compound & system & theory & remark & total energy relative to the ferroelectric orthorhombic (Pca2_1) film [meV per formula unit] \\
\hline
calcium-doped ZrO$_2$, antipolar orthorhombic phase (Pbca), 3.12% of cation sites doped, 1.56% of oxygen sites vacant as compensation & clamped to the polar phase's (111) plane at -1% biaxial strain, in its own lowest orientation, one quasi-random Zr31CaO63 cell & LDA & not checked against measurements & -14.1 \\
tetragonal P42/nmc phase of HfO$_2$ with 1.56% of the O sublattice left vacant without charge compensation & clamped to the polar phase's (001) plane at -2% biaxial strain, in its own lowest orientation, Hf32O63 cell & HSE06 on r²SCAN+rVV10 geometries & the same calculation in r2SCAN+rVV10 missed its lab check & 57.8 \\